We ran DFT-r2SCAN on Ba$_{4}$Au$_{3}$Ga (#25) and found that its Ba 5p orbital occupancy per atom is 6.0, its normalized first moment of the occupied Ba 5p projected density of states about E$_{F}$ is -14.28 eV, its Au 5d orbital occupancy per atom is 9.8, its normalized first moment of the occupied Au 5d projected density of states about E$_{F}$ is -4.63 eV, its Ga 4s orbital occupancy per atom is 1.7 and its normalized first moment of the occupied Ga 4s projected density of states about E$_{F}$ is -5.77 eV.

We ran DFT-r2SCAN on CaLaCu$_{2}$Ge$_{4}$ (#38) and found that its La 5d orbital occupancy per atom is 2.2, its normalized first moment of the occupied La 5d projected density of states about E$_{F}$ is -2.66 eV, its La 4f orbital occupancy per atom is 0.2, its normalized first moment of the occupied La 4f projected density of states about E$_{F}$ is -1.84 eV, its Cu 3d orbital occupancy per atom is 9.7 and its normalized first moment of the occupied Cu 3d projected density of states about E$_{F}$ is -3.61 eV.

When SrCuZn$_{2}$F$_{8}$ (#65) is calculated with r²SCAN+U, the Cu 3d orbital occupancy per atom is 9.1, the occupied Cu 3d band center relative to the valence band maximum is -3.08 eV, the Zn 3d orbital occupancy per atom is 10, the occupied Zn 3d band center relative to the valence band maximum is -3.56 eV, the F 2p orbital occupancy per atom is 5.8 and the occupied F 2p band center relative to the valence band maximum is -3.03 eV.

We ran DFT-r2SCAN on Tm$_{5}$Ir$_{4}$Ge$_{10}$ (#127) and found that its Ge 4p orbital occupancy per atom is 2.8 and its normalized first moment of the occupied Ge 4p projected density of states about E$_{F}$ is -3.60 eV.

When Ba$_{2}$Sb$_{4}$SiS$_{10}$ (#135) is calculated with r²SCAN+rVV10, the S 3p orbital occupancy per atom is 4.8 and the occupied S 3p band center relative to the valence band maximum is -2.39 eV.

We ran r²SCAN+rVV10 on CaIn$_{2}$SnBi$_{2}$ (#26) and found that its In 5s orbital occupancy per atom is 1.5, its normalized first moment of the occupied In 5s projected density of states about E$_{F}$ is -4.70 eV, its In 5p orbital occupancy per atom is 1.6, its Sn 5s orbital occupancy per atom is 1.7, its normalized first moment of the occupied Sn 5s projected density of states about E$_{F}$ is -7.29 eV and its Sn 5p orbital occupancy per atom is 2.9.

We ran r²SCAN+rVV10 on Y3SiTe2 (Immm) and found that its Te 5p orbital occupancy per atom is 4.5 and its normalized first moment of the occupied Te 5p projected density of states about E$_{F}$ is -4.18 eV.

When Fr₂RbInF₆ (Fm3̄m) is calculated with DFT-r2SCAN, the Rb 4p orbital occupancy per atom is 6.0, the occupied Rb 4p band center relative to the valence band maximum is -6.66 eV, the In 5s orbital occupancy per atom is 0.4, the occupied In 5s band center relative to the valence band maximum is -3.31 eV, the In 5p orbital occupancy per atom is 0.6 and the occupied In 5p band center relative to the valence band maximum is -2.07 eV.

We ran DFT-r2SCAN on L21 Au$_{2}$TiIn and found that its Au 5d orbital occupancy per atom is 9.6, its normalized first moment of the occupied Au 5d projected density of states about E$_{F}$ is -5.41 eV, its Ti 3d orbital occupancy per atom is 2.9, its normalized first moment of the occupied Ti 3d projected density of states about E$_{F}$ is -2.06 eV, its In 5s orbital occupancy per atom is 1.3 and its normalized first moment of the occupied In 5s projected density of states about E$_{F}$ is -6.90 eV.

When KNiAu$_{3}$(CN)$_{6}$ (#149) is calculated with DFT-r2SCAN, the C 2p orbital occupancy per atom is 2.6, the occupied C 2p band center relative to the valence band maximum is -4.09 eV, the N 2p orbital occupancy per atom is 3.7 and the occupied N 2p band center relative to the valence band maximum is -3.99 eV.

We ran r²SCAN+rVV10 on C$_{30}$H$_{28}$N$_{2}$O$_{4}$ (#2) and found that its N 2p orbital occupancy per atom is 3.6 and its occupied N 2p band center relative to the valence band maximum is -5.64 eV.

When Y$_{2}$PtAl$_{3}$ (#166) is calculated with DFT-r2SCAN, the Y 4d orbital occupancy per atom is 2.2, the normalized first moment of the occupied Y 4d projected density of states about E$_{F}$ is -2.18 eV, the Pt 5d orbital occupancy per atom is 9.0, the normalized first moment of the occupied Pt 5d projected density of states about E$_{F}$ is -3.81 eV, the Al 3p orbital occupancy per atom is 2.3 and the normalized first moment of the occupied Al 3p projected density of states about E$_{F}$ is -3.17 eV.

We ran DFT-r2SCAN on V$_{7}$Ni$_{6}$ (#166) and found that its V 3d orbital occupancy per atom is 4.0, its normalized first moment of the occupied V 3d projected density of states about E$_{F}$ is -1.83 eV, its Ni 3d orbital occupancy per atom is 8.8 and its normalized first moment of the occupied Ni 3d projected density of states about E$_{F}$ is -2.72 eV.

When LaCoCuAl$_{5}$ (#44) is calculated with DFT-r2SCAN, the La 5d orbital occupancy per atom is 2.2, the normalized first moment of the occupied La 5d projected density of states about E$_{F}$ is -2.40 eV, the La 4f orbital occupancy per atom is 0.2, the normalized first moment of the occupied La 4f projected density of states about E$_{F}$ is -1.48 eV, the Co 3d orbital occupancy per atom is 8.1 and the normalized first moment of the occupied Co 3d projected density of states about E$_{F}$ is -1.66 eV.

We ran DFT-r2SCAN on ZrCuGa (Imm2) and found that its Ga 4p orbital occupancy per atom is 2.6 and its normalized first moment of the occupied Ga 4p projected density of states about E$_{F}$ is -2.59 eV.

We ran DFT-r2SCAN on Ta5CrRu4 (P4/mmm) and found that its Ta 5d orbital occupancy per atom is 3.8, its normalized first moment of the occupied Ta 5d projected density of states about E$_{F}$ is -3.30 eV, its Cr 3d orbital occupancy per atom is 5.3, its normalized first moment of the occupied Cr 3d projected density of states about E$_{F}$ is -1.87 eV, its Ru 4d orbital occupancy per atom is 7.3 and its normalized first moment of the occupied Ru 4d projected density of states about E$_{F}$ is -3.52 eV.

When Mg$_{14}$FeVO$_{16}$ (#47) is calculated with r²SCAN+U, the Fe 3d orbital occupancy per atom is 6.2, the occupied Fe 3d band center relative to the valence band maximum is -4.10 eV, the V 3d orbital occupancy per atom is 3.6, the occupied V 3d band center relative to the valence band maximum is -1.10 eV, the O 2p orbital occupancy per atom is 5.5 and the occupied O 2p band center relative to the valence band maximum is -4.86 eV.

We ran DFT-r2SCAN on TlC4O2F2 (P-1) and found that its O 2p orbital occupancy per atom is 4.7, its occupied O 2p band center relative to the valence band maximum is -2.87 eV, its F 2p orbital occupancy per atom is 5.2 and its occupied F 2p band center relative to the valence band maximum is -5.97 eV.

When PdIr$_{2}$F$_{9}$ (#150) is calculated with DFT-r2SCAN, the Pd 4d orbital occupancy per atom is 8.3, the normalized first moment of the occupied Pd 4d projected density of states about E$_{F}$ is -2.14 eV, the Ir 5d orbital occupancy per atom is 6.7, the normalized first moment of the occupied Ir 5d projected density of states about E$_{F}$ is -2.80 eV, the F 2p orbital occupancy per atom is 5.5 and the normalized first moment of the occupied F 2p projected density of states about E$_{F}$ is -5.28 eV.

We ran DFT-r2SCAN on Ba$_{3}$ZnIn$_{4}$ (#59) and found that its Ba 5p orbital occupancy per atom is 6.0, its normalized first moment of the occupied Ba 5p projected density of states about E$_{F}$ is -14.27 eV, its Zn 3d orbital occupancy per atom is 10, its normalized first moment of the occupied Zn 3d projected density of states about E$_{F}$ is -7.38 eV, its In 5s orbital occupancy per atom is 1.4 and its normalized first moment of the occupied In 5s projected density of states about E$_{F}$ is -5.05 eV.

When MnCoAs (P-62m) is calculated with DFT-r2SCAN, the Mn 3d orbital occupancy per atom is 5.6, the normalized first moment of the occupied Mn 3d projected density of states about E$_{F}$ is -3.22 eV, the Co 3d orbital occupancy per atom is 8.0, the normalized first moment of the occupied Co 3d projected density of states about E$_{F}$ is -2.05 eV, the As 4s orbital occupancy per atom is 1.6 and the normalized first moment of the occupied As 4s projected density of states about E$_{F}$ is -12.88 eV.

We ran r²SCAN+rVV10 on Tl$_{2}$PbNpS$_{4}$ (#10) and found that its Tl 6s orbital occupancy per atom is 1.9, its occupied Tl 6s band center relative to the valence band maximum is -4.78 eV, its Tl 6p orbital occupancy per atom is 0.9, its Pb 6s orbital occupancy per atom is 1.9, its occupied Pb 6s band center relative to the valence band maximum is -6.93 eV and its Pb 6p orbital occupancy per atom is 1.5.

When Ba2In5Sn3 (Ibam) is calculated with DFT-r2SCAN, the Sn 5s orbital occupancy per atom is 1.4, the normalized first moment of the occupied Sn 5s projected density of states about E$_{F}$ is -7.53 eV, the Sn 5p orbital occupancy per atom is 2.9 and the normalized first moment of the occupied Sn 5p projected density of states about E$_{F}$ is -2.91 eV.

We ran DFT-r2SCAN on LaYIrPd (F-43m) and found that its La 5d orbital occupancy per atom is 2.3, its normalized first moment of the occupied La 5d projected density of states about E$_{F}$ is -2.89 eV, its La 4f orbital occupancy per atom is 0.2, its normalized first moment of the occupied La 4f projected density of states about E$_{F}$ is -2.41 eV, its Y 4d orbital occupancy per atom is 1.9 and its normalized first moment of the occupied Y 4d projected density of states about E$_{F}$ is -2.70 eV.

When RbUF5 (P21/c) is calculated with r²SCAN+U, the Rb 4p orbital occupancy per atom is 6.0, the occupied Rb 4p band center relative to the valence band maximum is -9.79 eV, the U 6d orbital occupancy per atom is 1.1, the occupied U 6d band center relative to the valence band maximum is -5.70 eV, the U 5f orbital occupancy per atom is 2.6 and the occupied U 5f band center relative to the valence band maximum is -1.11 eV.

We ran r²SCAN+U on Fe$_{2}$BP$_{3}$O$_{12}$ (#176) and found that its O 2p orbital occupancy per atom is 5.1 and its occupied O 2p band center relative to the valence band maximum is -2.99 eV.

When Zr4InN2 (Cmcm) is calculated with DFT-r2SCAN, the Zr 4d orbital occupancy per atom is 2.8, the normalized first moment of the occupied Zr 4d projected density of states about E$_{F}$ is -2.55 eV, the In 5s orbital occupancy per atom is 1.1, the normalized first moment of the occupied In 5s projected density of states about E$_{F}$ is -6.45 eV, the In 5p orbital occupancy per atom is 2.4 and the normalized first moment of the occupied In 5p projected density of states about E$_{F}$ is -2.40 eV.

We ran DFT-r2SCAN on MgRuGe (#129) and found that its Ru 4d orbital occupancy per atom is 7.7, its normalized first moment of the occupied Ru 4d projected density of states about E$_{F}$ is -2.14 eV, its Ge 4s orbital occupancy per atom is 1.5, its normalized first moment of the occupied Ge 4s projected density of states about E$_{F}$ is -8.90 eV, its Ge 4p orbital occupancy per atom is 3.3 and its normalized first moment of the occupied Ge 4p projected density of states about E$_{F}$ is -3.19 eV.

When CsPdSe (C2/m) is calculated with r²SCAN+rVV10, the Cs 5p orbital occupancy per atom is 6.0, the normalized first moment of the occupied Cs 5p projected density of states about E$_{F}$ is -9.31 eV, the Pd 4d orbital occupancy per atom is 9.3, the normalized first moment of the occupied Pd 4d projected density of states about E$_{F}$ is -2.60 eV, the Se 4p orbital occupancy per atom is 4.8 and the normalized first moment of the occupied Se 4p projected density of states about E$_{F}$ is -3.09 eV.

We ran DFT-r2SCAN on Sc$_{5}$Au$_{2}$Ga$_{2}$ (#64) and found that its Ga 4p orbital occupancy per atom is 2.8 and its normalized first moment of the occupied Ga 4p projected density of states about E$_{F}$ is -1.94 eV.

We ran r²SCAN+U on Ca$_{2}$NiPoO$_{6}$ (#14) and found that its Ni 3d orbital occupancy per atom is 8.2, its occupied Ni 3d band center relative to the valence band maximum is -2.63 eV, its Po 6p orbital occupancy per atom is 1.3, its occupied Po 6p band center relative to the valence band maximum is -5.02 eV, its O 2p orbital occupancy per atom is 5.1 and its occupied O 2p band center relative to the valence band maximum is -2.22 eV.

We ran DFT-r2SCAN on wendwilsonite (Ca$_{2}$Mg(AsO$_{4}$)$_{2}$·2H$_{2}$O) and found that its O 2p orbital occupancy per atom is 5.1 and its occupied O 2p band center relative to the valence band maximum is -2.10 eV.